Calculations on substitutional Ag on the In site (Ag_In) in Pd₉In₂Sb in P4/mmm, tetragonal (site fraction 1/8) with PBEsol (remark: doubtful) yield a substitution energy E_sub of 1.95 eV.